First-principles data

Formula  Case  Functional  Remark  Result  experimental value
tetragonal BaNb4O6(001)/pyrite-type RuTe2(100)  -  r2SCAN+rVV10  this method failed a lab check: work of separation  ideal work of separation 0.86 J/m²  -
largely disordered Mg3V gate on a-HfO2, interfacial oxygen 2 nm⁻²  -  r2SCAN with HSE06 band edges  a learned potential made the glass; doubtful  Schottky barrier height for holes 4.564 eV  -
1L arsenene contacted by Mo(111)  -  r2SCAN+rVV10  the sheet didn't stay whole  unrelaxed interfacial cleavage energy 5.287 J/m²; interlayer distance 1.324 Å; contact work function 4.102 eV; vacuum-level shift ΔE_vac upon sheet adsorption 0.513 eV  -
4H SiC(11-20) covered by tetragonal ZrO2(001)  -  r2SCAN+rVV10 with HSE06 band edges  -  valence band step from SiC to ZrO2 -2.97 eV; conduction band step from SiC to ZrO2 -0.42 eV  -
crystalline W3TaN4 gate on a-ZrO2, interfacial oxygen 7 nm⁻²  -  r2SCAN  a learned potential made the glass; this method failed its lab check  metal gate effective work function 5.064 eV  -
cubic PbS(100)/hexagonal WSe2(0001)  -  r2SCAN+rVV10  -  ideal work of separation 0.41 J/m²; minimum interfacial distance 3.57 Å; interface dipole barrier -0.07 eV  -
WRh3 on top of ZnO(10-10)  -  r2SCAN  -  specific interfacial energy 1.89 J/m²  -
rhombohedral Ga2O3(01-12) covered by cubic HfO2(110)  -  r2SCAN+rVV10 with HSE06 band edges  -  valence band step from Ga2O3 to HfO2 0.67 eV; conduction band step from Ga2O3 to HfO2 1.47 eV  the interface of Ga2O3 with HfO2: valence band offset 0.5 eV (HfO2's edge is the higher, Ga2O3 is beta phase); the interface of HfO2 with Ga2O3 (β): conduction band offset 1.3 eV (HfO2's edge is the higher, 298 K, 40 nm HfO2 film on Ga2O3, assuming HfO2 tunnelling mass 0.11, Fowler-Nordheim tunnelling)
P6/mmm LaGa2(0001) on Fm-3m Co2MnSn(111)  -  r2SCAN+rVV10  -  ideal work of separation 4.81 J/m²; minimum interfacial distance 2.39 Å; Φ(LaGa2) − Φ(Co2MnSn) 0.27 eV  -
Be in place of Ga at the interface of Au(001) on GaAs(001)  1.56×10¹⁴ per cm²  HSE06  a nearly equal site gives another shift; the reference site may not be converged; an idealized interface; the same calculation in r2SCAN failed its lab check on Si and Ge  interfacial segregation energy relative to bulk GaAs -0.54 eV  -
tetragonal FePt(101)/hexagonal TaB2(0001)  -  r2SCAN+rVV10  -  ideal work of separation 5.12 J/m²; minimum interfacial distance 2.57 Å; Φ(FePt) − Φ(TaB2) -0.05 eV  -
hcp Tl(0001) deposited on TiO2(100) [P42/mnm]  -  r2SCAN+rVV10 with HSE06 band edges  this method failed a lab check: a barrier's change between two metals on one substrate  Schottky barrier height for electrons 0.46 eV; Schottky barrier height for holes 2.92 eV  -